NiAuSn4 (P21/c), (001) surface, 13.2 Å film by r2SCAN meta-GGA → mean distance to the nearest neighbour 2.622 Å, distance between the film's outermost nuclei 10.87 Å, shortest distance between two atoms 2.501 Å
NiSi2, (311)-cut slab, about 15 Å thick, with tin in place of the outermost silicon by HSE06 hybrid DFT → density of states within about 0.2 eV of the Fermi level 0.144 states/eV per atom
(010) Y2GeAs surface (Cmcm), film thickness 11.1 Å by r2SCAN meta-GGA → work function 3.85 eV
Ti3V (Cmcm) by SCAN+rVV10 (remark: doubtful: it includes the strain energy of another functional's geometry) → formation energy 0.06 eV per atom
(110) La2RhPdGe4 surface (Amm2), film thickness 6.2 Å by GGA-PBEsol → surface energy 1.22 J/m²
HfTaNb2C4 (R3m) by GGA-PBEsol → bulk modulus 308 GPa
(100) Pb3CdS4 surface (Imm2), film thickness 10.1 Å by HSE06 hybrid DFT → computed smallest direct gap 1.567 eV
ordered Hf0.5Zr0.5S2, isolated sheet by sX-LDA → electron affinity 5.39 eV
Ba2ZrSnO6 (Fm-3m), Ga substitutional on Sn, 1/4 substitution by GGA-PBEsol (remark: doubtful: it includes the strain energy of another functional's geometry) → substitution energy 1.13 eV
Ca2Zr3O8 (C2/m) by r2SCAN meta-GGA (remark: doubtful) → hole mass (harmonic mean over directions) 2.018 m_e
ordered Sr0.75Ca0.25F2 (I4/mmm), neutral Sr vacancy (site 2 of 2), periodic cell with 48 atoms by GGA-PBEsol → net spin moment of the cell 2 μB, largest spin moment on one atom 0.178 μB
B4P3Sb (Amm2), neutral Sb interstitial, 64-atom cell by r2SCAN meta-GGA (remark: doubtful: the moment doesn't fit the electron count, so bands are partly filled on this k-mesh) → net spin moment of the cell 0.750 μB, largest spin moment on one atom 0.129 μB
PrSn3, (111)-cut slab, about 8 Å thick, with lead in place of the outermost tin by DFT-LDA → spin polarisation near the Fermi level 86.50 %, largest spin moment on one atom 2.132 μB
YRh3B2 (P6/mmm) by SOGGA → density of states within about 0.4 eV of the Fermi level 0.388 states/eV per atom
Ta3MoN4 (P2/m) by r2SCAN meta-GGA (remark: without LO-TO splitting) → highest zone-center phonon frequency 610 cm⁻¹
Na4MoN2O2 (P-1) by DFT-LDA → computed widest gap near the Fermi level 2.121 eV, computed gap between filled and empty levels 2.121 eV